{"formula": "corundum (alumina)", "case": "complex of aluminum-site lanthanum and a native oxygen interstitial, charge +2, spin 1, about C1 symmetry, nucleus: O with 4 Al at 1.86 to 2.02 Å, 4.81 Å from the atom with the most spin", "xc": "hybrid DFT (HSE06)", "site-projected net spin of p character (PAW sphere) [electrons]": 0.083}
{"formula": "baddeleyite (zirconia)", "case": "zirconium-site titanium, charge -1, spin 1/2, about C1 symmetry, nucleus: O with 2 Zr at 2.01 to 2.12 Å and 1 Ti at 2.05 Å, 2.05 Å from the atom with the most spin", "xc": "hybrid DFT (HSE06)", "site-projected net spin of p character (PAW sphere) [electrons]": -0.001}